Simulation summary

When HgMg3Te2Se2 [Cmm2] is calculated with MS0, the energy of mixing from HgMg3Se4 and HgMg3Te4 in the P-43m structure is 15.19 meV/atom.